Calculated properties

crystal  functional  remark  result
CO occupying one S site in an unsupported 1T-phase HfS₂ monolayer  r²SCAN+rVV10  the same atoms are lower as another defect; a lower bound, as the guest's own compounds aren't counted; not checked against measurements  charge-neutral formation energy, Hf-rich limit, C from graphite, O from the O₂ molecule -1.06 eV; charge-neutral formation energy, S-rich limit, C from graphite, O from the O₂ molecule 1.54 eV
P substituting for S in an isolated 2H-WS₂ monolayer biaxially stretched by 2%  HSE06  not checked against measurements  formation energy when neutral (from black P and α-S) 2.02 eV
neighbouring Nb_Mo + O_Se defect pair in a free-standing 2H-MoSe₂ monolayer  r²SCAN+rVV10  not checked against measurements  formation energy when neutral (from bcc Nb, O2 gas, bcc Mo and solid Se) -2.36 eV
monolayer penta-PdS₂ (free-standing) containing Ag_Pd  r²SCAN+rVV10  not checked against measurements  formation energy when neutral (from fcc Ag and fcc Pd) 1.37 eV
free-standing GaTe monolayer with an Al adatom  r²SCAN+rVV10  the same atoms are lower as another defect; not checked against measurements  formation energy of the neutral defect relative to bulk fcc Al 2.65 eV
Al on Ge's site in free-standing monolayer GeS (puckered)  r²SCAN+rVV10  a lower bound, as the guest's own compounds aren't counted; not checked against measurements  formation energy at q = 0 under germanium-rich conditions with face-centered cubic aluminum as the Al source -0.70 eV; formation energy at q = 0 under sulfur-rich conditions with face-centered cubic aluminum as the Al source -1.03 eV
Nb on Pd's site in free-standing monolayer PdSe2 (pentagonal)  HSE06  a hybrid suits the metal reservoir poorly; not checked against measurements  formation energy when neutral (from bcc Nb and fcc Pd) 0.86 eV
OH on S's site in free-standing monolayer SnS (puckered)  r²SCAN+rVV10  a lower bound, as the guest's own compounds aren't counted; not checked against measurements  formation energy for q = 0, Sn-rich, with μ_O set by O₂ gas and μ_H by H₂ gas -1.51 eV; formation energy for q = 0, S-rich, with μ_O set by O₂ gas and μ_H by H₂ gas -0.74 eV
an adatom of Ni on free-standing monolayer WSe2 (2H) under 2% biaxial compression  rev-vdW-DF2  not checked against measurements  formation energy of the neutral defect relative to bulk fcc Ni 2.19 eV
Cl on an inner site of S in free-standing monolayer TiS3  HSE06  depends on the cell's size; not checked against measurements  ΔH_f of the neutral defect from Cl₂ gas and α-S -0.04 eV
Mo on N's site in free-standing monolayer h-BN  rev-vdW-DF2  depends on the cell's size; a lower bound, as the guest's own compounds aren't counted; not checked against measurements  E_f (q = 0, B-rich, μ_Mo = μ(bcc Mo)) 7.73 eV; E_f (q = 0, N-rich, μ_Mo = μ(bcc Mo)) 10.28 eV
F_Se in a puckered GeSe single layer without substrate  r²SCAN+rVV10  not checked against measurements  formation energy of the neutral defect relative to gas-phase F₂ and solid Se -1.44 eV
In-substitutional Nb in freestanding ML InSe  rev-vdW-DF2  not checked against measurements  neutral defect formation energy, μ_Nb from bcc Nb, μ_In from solid In 1.82 eV
Ga on Sn's site beside a vacancy of S in free-standing monolayer 1T-SnS2  HSE06  not checked against measurements  formation energy when neutral (from solid Ga, α-Sn and α-S) 1.21 eV